Simulation summary

Formula & Case & Theory & Remark & Result \\
\hline
amorphous 3:1:2 indium-gallium-zinc oxide & metal atom (of those within 4 Å) whose 1s level changes most at an O vacancy (charge +2) & r2SCAN ΔSCF & not checked against measurements; a learned potential made the glass; some sites include a lasting rearrangement of the glass & 1σ spread of the In 3d core-level binding-energy shift over 12 sites where that atom is In 0.22 eV; 1σ spread of the Zn 2p core-level binding-energy shift over 9 sites where that atom is Zn 0.18 eV \\
non-crystalline InGaZnO₄ formed by cooling at 270 kelvin per picosecond & metal with a share of the trapped electrons at an O vacancy holding one H (charge -1; with two electrons trapped on metals) & LAK ΔSCF on r2SCAN geometries & not checked against measurements; a learned potential made the glass; most sites may ionize in a larger cell; some sites aren't minima in HSE06; most sites include a lasting rearrangement of the glass; most sites are probably less stable than at charge +1 & 1σ spread of the In 3d core-level binding-energy shift over 25 sites where that atom is In 0.39 eV \\
a-In-Zn-O (cation ratio In:Zn = 5:1) & metal atom (of those within 4 Å) whose 1s level changes most at an O vacancy (charge +2) & LAK ΔSCF on r2SCAN geometries & not checked against measurements; a learned potential made the glass; some sites aren't minima in HSE06; some sites include a lasting rearrangement of the glass & 1σ spread of the In 3d core-level binding-energy shift over 7 sites where that atom is In 0.26 eV \\
amorphous 2:1:3 indium-gallium-zinc oxide & metal atom (of those within 4 Å) whose 1s level changes most at interstitial H (charge +1) & LAK ΔSCF on r2SCAN geometries & not checked against measurements; a learned potential made the glass & 1σ spread of the In 3d core-level binding-energy shift over 4 sites where that atom is In 0.49 eV \\
a-In-Ga-O (cation ratio In:Ga = 3:1) & metal atom (of those within 4 Å) whose 1s level changes most at interstitial H (charge +1) & r2SCAN ΔSCF & not checked against measurements; a learned potential made the glass; some sites include a lasting rearrangement of the glass & 1σ spread of the In 3d core-level binding-energy shift over 12 sites where that atom is In 0.32 eV \\